DFT results

Zn2Si2AsP3 in C2, No. 5
functional: r²SCAN
density: 3.77 g/cc
energy relative to the most stable decomposition products: 4 meV atom⁻¹
cohesive energy: 3.53 eV atom⁻¹

L12 Fe3Ni
functional: r²SCAN
density: 8.06 g/cc
energy relative to the most stable decomposition products: 85 meV atom⁻¹
cohesive energy: 4.64 eV atom⁻¹
density of states at the Fermi level: 0.97 per eV per atom

KBaPS4 in Pnma, No. 62
functional: r²SCAN
heat of formation: -1.40 eV atom⁻¹

Nb3Co4B7 in Cmcm, No. 63
functional: r²SCAN
density: 7.62 g/cc
energy relative to the most stable decomposition products: 6 meV atom⁻¹
cohesive energy: 6.37 eV atom⁻¹
density of states at the Fermi level: 0.37 per eV per atom

SrAu2 in Imma, No. 74
functional: r²SCAN
net spin moment: 0.00 μB/atom

Ca7Hf(BO3)6 in R-3, No. 148
functional: r²SCAN
heat of formation: -3.15 eV atom⁻¹

spinel CdIn2O4 in Fd-3m, No. 227
functional: r²SCAN+rVV10
heat of formation: -1.75 eV atom⁻¹

HfNbO4 in I41md, No. 109
functional: r²SCAN
cell volume per atom: 12.3 Å3/atom

HfVI6 in R3, No. 146
functional: r²SCAN+U
heat of formation: -0.96 eV atom⁻¹

MnRh3 in Pm-3m, No. 221, (1 1 1) facet
functional: r²SCAN
surface energy σ: 2.01 J/m2

Mn2B3 in Cmcm, No. 63
functional: r²SCAN
density: 5.79 g/cc
energy relative to the most stable decomposition products: 36 meV atom⁻¹
cohesive energy: 5.36 eV atom⁻¹
density of states at the Fermi level: 0.43 per eV per atom

L10 MnIr in P4/mmm
functional: r²SCAN
density: 15.14 g/cc
energy relative to the most stable decomposition products: -132 meV atom⁻¹
cohesive energy: 5.65 eV atom⁻¹
density of states at the Fermi level: 0.47 per eV per atom

YZr3N4 in R-3m, No. 166
functional: r²SCAN
calculated energy gap: 0.00 eV

Cu3VTe3Se in R3m, No. 160
functional: r²SCAN
shear modulus of elasticity: 22 GPa
modulus of elasticity: 54 GPa

β-B2O3 in Cmc21, No. 36, (0 1 0) facet
functional: r²SCAN
ionization energy: 8.26 eV

Mn3Co4Al in Im-3m
functional: r²SCAN
maximum magnetic moment on an individual atom: 2.97 Bohr magnetons
magnetization: 1.54 T
magnitude of the spin polarisation of the Fermi-level density of states: 88 %
ferromagnetic stabilization energy relative to the lowest competing magnetic order: 64 meV per magnetic atom

ScTi2Co3 in P4/mmm, No. 123, (1 1 1) facet
functional: r²SCAN
workfunction: 3.70 eV

chalcopyrite AuInTe2
functional: r²SCAN+rVV10
shear modulus of elasticity: 15.3 GPa
modulus of elasticity: 42 GPa

TiIn in P4/mmm, No. 123, (1 0 1) facet
functional: r²SCAN
workfunction: 4.29 eV

Ag2Al2Te3S in C2, No. 5
functional: HSE06
calculated lowest direct bandgap: 2.16 eV

Rb2Mg2S3 in C2/m, No. 12
functional: r²SCAN+rVV10
heat of formation: -1.56 eV atom⁻¹

α-CuV2O6 in P-1, No. 2
functional: r²SCAN+U+rVV10
cell volume per atom: 10.7 Å3/atom

PbIn2O5 in Cmcm
functional: r²SCAN+rVV10
net spin moment: 0.00 μB/atom

Th2RuSi3 in Imm2, No. 44
functional: r²SCAN
shear modulus of elasticity: 54 GPa
modulus of elasticity: 143 GPa

C6H3O4N2Cl in P21/c, No. 14
functional: r²SCAN+rVV10
shear modulus of elasticity: 6 GPa
modulus of elasticity: 15 GPa

AgTa2F12 in P-1, (101) surface
functional: r²SCAN+rVV10
surface energy σ: 0.20 J/m2

RhSbTe in P213, No. 198
functional: r²SCAN+D4
shear modulus of elasticity: 75 GPa
modulus of elasticity: 185 GPa

orthorhombic SiS2
functional: r²SCAN
bulk modulus B: 11 GPa

BaCu2V2O8 in I-42d, No. 122
functional: r²SCAN+U
heat of formation: -2.14 eV atom⁻¹

Nb3Al3C in Fd-3m, No. 227
functional: r²SCAN
net spin moment: 0.00 μB/atom

Cr3GeC in Cmcm, No. 63
functional: r²SCAN
cell volume per atom: 11.8 Å3/atom

SrCaO2 in P4/mmm, No. 123
functional: r²SCAN
cell volume per atom: 15.6 Å3/atom